AlLuO6Sc2 (R3)
functional: mBEEF
remark: doubtful: the cell isn't fully relaxed
electron band mass: 2.00 mₑ